DFT results

Calculations on an O atom (bonded to 2 In and 2 Zn; 3.32 Å from the defect) at an O vacancy (charge +2; the missing O was bonded to 2 In and 2 Zn; nearest metals Zn at 2.3 Å, In at 2.5 Å, Zn at 3.1 Å, Ga at 3.3 Å and In at 3.3 Å) in amorphous InGaZnO4 of low density (5.24 g/cm³) with DFT (r2SCAN) (remark: such values missed their lab check; a learned potential made the glass) yield a ¹⁷O C_Q of 2.87 MHz and an electric field gradient asymmetry parameter of 0.10.